Fluorine on the oxygen site adjacent to titanium on the hafnium site in hafnon (hafnium silicate) (charge state -1, Cs symmetry) was studied in PBEsol at r²SCAN's lattice, where its bond length F-Si (at the defect) equals 1.651 Å.